{"compound": "[Cd(C2H3N3)(H2O)5]²⁺ complex in water", "system": "octahedral, singlet, ligand bound by 1 ring N, protonated at ring N; ligand, in any protonation state: 1,2,4-triazole", "method": "B3LYP-D4/C-PCM with 12 explicit outer waters", "average Cd–N(ring) bond length [Å]": 2.283, "average Cd–Ow bond distance [Å]": 2.370, "number of hydrogen bonds accepted from the solute by outer-shell water molecules": 11, "number of H-bonds accepted by the solute from the outer waters": 4}
{"compound": "[Cd(C6H4N3)(H2O)5]+ in water", "system": "octahedral, singlet, ligand bound by 1 ring N; ligand, in any protonation state: benzotriazole", "method": "B3LYP-D4/C-PCM with 12 explicit outer waters", "average Cd–N(ring) bond length [Å]": 2.254, "average Cd–Ow bond distance [Å]": 2.383, "number of hydrogen bonds accepted from the solute by outer-shell water molecules": 9, "number of H-bonds accepted by the solute from the outer waters": 4}
{"compound": "[Cd(C2H2N3)(H2O)5]+ in water", "system": "octahedral, singlet, ligand bound by 1 ring N; ligand, in any protonation state: 1,2,4-triazole", "method": "B3LYP-D4/C-PCM with 12 explicit outer waters", "average Cd–N(ring) bond length [Å]": 2.229, "average Cd–Ow bond distance [Å]": 2.395, "number of hydrogen bonds accepted from the solute by outer-shell water molecules": 9, "number of H-bonds accepted by the solute from the outer waters": 6}
{"compound": "[Cd(C3H4N2)(H2O)5]²⁺ complex in water", "system": "octahedral, singlet, ligand bound by 1 ring N, protonated at ring N; ligand, in any protonation state: imidazole", "method": "B3LYP-D4/C-PCM with 12 explicit outer waters", "average Cd–N(ring) bond length [Å]": 2.272, "average Cd–Ow bond distance [Å]": 2.368, "number of hydrogen bonds accepted from the solute by outer-shell water molecules": 10, "number of H-bonds accepted by the solute from the outer waters": 3}